Computed values

We ran LDA on a sheet of Sn3PtSe8 [C2/m] (1 layer) and found that its electron affinity χ is 5.16 eV.
We ran HSE06 on the (112̄0) ordered Mg₀.₂Zn₀.₈S₀.₂Se₀.₈ surface [R3m] (8.0 Å film) and found that its electron affinity χ is 3.27 eV.